DFT results

r²SCAN + Boltzmann transport with a constant relaxation time predicts that NbNiB2 (Pnma) (r2SCAN structure, axes b < a < c) (remark: this method missed its lab check on Hall coefficients for a constant mean free path; so anisotropic that a polycrystal's value can lie far from the mean) has an ordinary weak-field Hall coefficient at 295 K (negative if electron-like) (field along a) of -12.1 ×10⁻¹⁰ m³/C, an ordinary weak-field Hall coefficient at 295 K (negative if electron-like) (field along b) of 3.86 ×10⁻¹⁰ m³/C, an ordinary weak-field Hall coefficient at 295 K (negative if electron-like) (field along c) of 0.741 ×10⁻¹⁰ m³/C and an ordinary weak-field Hall coefficient at 295 K (negative if electron-like) (averaged over directions) of -2.51 ×10⁻¹⁰ m³/C.
PBEsol + Boltzmann transport with a constant relaxation time predicts that Ti2InC (P63/mmc) (r2SCAN structure) (remark: the same calculation in r2SCAN missed its lab check on Hall coefficients for a constant mean free path; the mean Hall coefficient's sign depends on the scattering that is assumed; so anisotropic that a polycrystal's value can lie far from the mean) has an ordinary weak-field Hall coefficient at 295 K (negative if electron-like) (field along a) of -5.71 ×10⁻¹⁰ m³/C, an ordinary weak-field Hall coefficient at 295 K (negative if electron-like) (field along c) of 1.47 ×10⁻¹⁰ m³/C and an ordinary weak-field Hall coefficient at 295 K (negative if electron-like) (averaged over directions) of -3.32 ×10⁻¹⁰ m³/C.
LAK + Boltzmann transport with a constant mean free path gives cubic PbAu2 (Fd-3m) (r2SCAN structure) (remark: the same calculation in r2SCAN missed its lab check) an ordinary weak-field Hall coefficient at 295 K (negative if electron-like) of 4.43 ×10⁻¹⁰ m³/C.
LAK + Boltzmann transport with a constant relaxation time predicts that hexagonal Al3NiY3Ge2 (P-62m) (r2SCAN structure) (remark: the same calculation in r2SCAN missed its lab check on Hall coefficients for a constant mean free path; a component's sign depends on the scattering that is assumed) has an ordinary weak-field Hall coefficient at 295 K (negative if electron-like) (field along a) of 0.471 ×10⁻¹⁰ m³/C, an ordinary weak-field Hall coefficient at 295 K (negative if electron-like) (field along c) of -2.86 ×10⁻¹⁰ m³/C and an ordinary weak-field Hall coefficient at 295 K (negative if electron-like) (averaged over directions) of -0.639 ×10⁻¹⁰ m³/C.
r²SCAN + spin-orbit coupling + Boltzmann transport with a constant relaxation time predicts that Zr3Cu4Si6 (I4/mmm) (r2SCAN structure) (remark: the same calculation in r2SCAN missed its lab check on Hall coefficients for a constant mean free path; so anisotropic that a polycrystal's value can lie far from the mean) has an ordinary weak-field Hall coefficient at 295 K (negative if electron-like) (field along a) of 4.96 ×10⁻¹⁰ m³/C, an ordinary weak-field Hall coefficient at 295 K (negative if electron-like) (field along c) of 1.93 ×10⁻¹⁰ m³/C and an ordinary weak-field Hall coefficient at 295 K (negative if electron-like) (averaged over directions) of 3.95 ×10⁻¹⁰ m³/C.
r²SCAN + spin-orbit coupling + Boltzmann transport with a constant relaxation time predicts that SnNb3S6 (P6322) (r2SCAN structure) (remark: the same calculation in r2SCAN missed its lab check on Hall coefficients for a constant mean free path; so anisotropic that a polycrystal's value can lie far from the mean) has an ordinary weak-field Hall coefficient at 295 K (negative if electron-like) (field along a) of 5.15 ×10⁻¹⁰ m³/C, an ordinary weak-field Hall coefficient at 295 K (negative if electron-like) (field along c) of 14.1 ×10⁻¹⁰ m³/C and an ordinary weak-field Hall coefficient at 295 K (negative if electron-like) (averaged over directions) of 8.14 ×10⁻¹⁰ m³/C.
PBEsol + Boltzmann transport with a constant relaxation time predicts that 6H-CaAlSi (P63/mmc) (r2SCAN structure) (remark: the same calculation in r2SCAN missed its lab check on Hall coefficients for a constant mean free path; the mean Hall coefficient's sign depends on the scattering that is assumed; so anisotropic that a polycrystal's value can lie far from the mean) has an ordinary weak-field Hall coefficient at 295 K (negative if electron-like) (field along a) of 1.70 ×10⁻¹⁰ m³/C, an ordinary weak-field Hall coefficient at 295 K (negative if electron-like) (field along c) of -1.05 ×10⁻¹⁰ m³/C and an ordinary weak-field Hall coefficient at 295 K (negative if electron-like) (averaged over directions) of 0.781 ×10⁻¹⁰ m³/C.
LAK + Boltzmann transport with a constant relaxation time gives C14 Laves phase Ru2Zr (r2SCAN structure) (remark: the same calculation in r2SCAN missed its lab check on Hall coefficients for a constant mean free path; the mean Hall coefficient's sign depends on the scattering that is assumed) an ordinary weak-field Hall coefficient at 295 K (negative if electron-like) (field along a) of -0.102 ×10⁻¹⁰ m³/C, an ordinary weak-field Hall coefficient at 295 K (negative if electron-like) (field along c) of -2.64 ×10⁻¹⁰ m³/C and an ordinary weak-field Hall coefficient at 295 K (negative if electron-like) (averaged over directions) of -0.948 ×10⁻¹⁰ m³/C.